First-principles data

Task: estimate the ωB97M-V//r2SCAN+rVV10 result for the etch reaction MgO(s) + 2 Htfac(g) → Mg(tfac)2(g) + H2O(g) (tfac = trifluoroacetylacetonate) of bulk solid phase of MgO (space group Fm-3m) (remark: only r2SCAN+rVV10 has a lab check's verdict).
Answer: overall reaction energy, normalized per atom removed 0.14 eV

Task: estimate the optB88-vdW//rev-vdW-DF2 result for the reaction MoO2F2(g) + 3/2 N2H4(g) → Mo(s) + 3/2 N2(g) + 2 H2O(g) + 2 HF(g) (remark: this method missed its lab check, putting depositions too far uphill).
Answer: electronic reaction energy ΔEr 0.28 eV, reaction free energy at 200 °C with each gas at 1 bar -1.89 eV, reaction free energy at 300 °C with each gas at 1 bar -2.30 eV and reaction free energy at 400 °C with each gas at 1 bar -2.70 eV

Q: What does DFT-PBEsol give for monoclinic (P21/c) ZrO2 with Al on 6.25% of the cation sites, compensating vacancies on 1.56% of the O sites and uncompensated vacancies on 3.12% of the O sites (stress-free, one quasi-random Zr30Al2O61 cell) (remark: not checked against measurements)?
A: The shortest pseudocubic lattice parameter is 5.114 Å, the intermediate pseudocubic lattice constant is 5.177 Å and the max(apc, bpc, cpc) is 5.268 Å.

Task: estimate the LAK on r2SCAN geometries result for a Zn atom (bonded to 4 O; 3.60 Å from the defect) at an O vacancy holding one H (charge +1; as H on metal; the missing O was bonded to 1 In, 1 Ga and 1 Zn; nearest metals In at 2.0 Å, Zn at 2.0 Å, Ga at 3.4 Å, In at 3.6 Å and Zn at 4.1 Å) in amorphous InGaZnO4 of low density (4.75 g/cm³) (remark: such values missed their lab check; a learned potential made the glass).
Answer: ⁶⁷Zn quadrupole coupling C_Q (eQV_zz/h) 17.9 MHz

Q: What does ωB97M-V/C-PCM//B3LYP-D4 give for the aqueous cleavage of the Si-C bond of Si(OH)3-CH2NH2 (a cluster model of a low-k film, as made or after a plasma) by water (3 further explicit waters, in pure water, associative path) (remark: this method missed its lab check; the change with temperature is unreliable)?
A: The lg(k/s⁻¹) per bond from Eyring theory in pure H2O at 80 °C is -3.0 and the lg(k/s⁻¹) per bond from Eyring theory in pure H2O at 160 °C is -1.7.

Q: What does r2SCAN with a full core hole give for an O atom (neighbours In at 2.02 Å (which has 5 O), In at 2.03 Å (6 O), In at 2.06 Å (5 O)) in non-crystalline In₂O₃ (defect-free, quenched sample 2, 1 eV broadening, energy scale calibrated to ZnO's measured peak) (remark: such values missed their lab check; a learned potential made the glass)?
A: The O K-edge XANES onset energy at σ = 0.25 Mb is 531.46 eV, the intensity-weighted mean energy of the O K-edge absorption (528–548 eV) is 538.60 eV, the position of the 1st of 3 absorption peaks at the O K edge is 533.0 eV, the O K-edge photoabsorption peak location (no. 2 of 3) is 539.7 eV and the O K-edge absorption peak energy (3rd of 3 peaks) is 545.4 eV.

Q: What does HSE06 on r2SCAN+rVV10 geometries give for a 5-layer stack of BN in Ab Bc Ab Ba Ab stacking (sites lettered from the bottom, anions in capitals) (remark: not checked against measurements)?
A: The avg. ESP at layer 2 atoms minus avg. ESP at layer 1 atoms (bottom-up numbering) is 129.6 mV, the avg. ESP at layer 3 atoms minus avg. ESP at layer 2 atoms (bottom-up numbering) is -111.1 mV, the avg. ESP at layer 4 atoms minus avg. ESP at layer 3 atoms (bottom-up numbering) is -1.9 mV and the avg. ESP at layer 5 atoms minus avg. ESP at layer 4 atoms (bottom-up numbering) is -22.2 mV.

Q: What does DFT-PBEsol give for Sr3In4Pb (space group Cmcm) (r2SCAN structure, axes a < b < c)?
A: The a-axis ρ₀λ figure of merit in the constant-mean-free-path approximation is 44.6 ×10⁻¹⁶ Ω m², the resistivity–mean free path product for transport along b, constant-λ approximation is 69.8 ×10⁻¹⁶ Ω m², the resistivity–mean free path product for transport along c, constant-λ approximation is 81.3 ×10⁻¹⁶ Ω m² and the ρ0λ from the directionally averaged conductivity in the constant-mean-free-path approximation is 61.2 ×10⁻¹⁶ Ω m².